Computed values

Calculations on KMgAs (P4/nmm) with r2SCAN meta-GGA yield a net moment of 0.00 μB per atom.

With r2SCAN meta-GGA, we obtain for the (0001) face of titanium phosphide (Ti5P3) (P63/mcm, #193) a surface energy of 1.60 J/m².

Calculations on the (131) face of intermetallic Zr2Al3 (Fdd2, #43) with r2SCAN meta-GGA yield a surface energy of 1.94 J/m².

Calculations on In2AsP (P-4m2) with r2SCAN+rVV10 yield a net moment of 0.00 μB per atom.